- tetragonal Ti3Ru2 in P4/mmm, no. 123, (101) facet, 11.9 Å slab: DFT (r2SCAN) work function 3.75 eV